Simulation summary

formula  symmetry  theory  density of states within about 0.2 eV of the Fermi level [states/eV per atom]  mean Fermi velocity [10⁵ m/s]  spin polarisation near the Fermi level [%]  largest spin moment on one atom [μB]
NiRhPdGa  F-43m  LDA  1.199  1.658  -47.65  0.445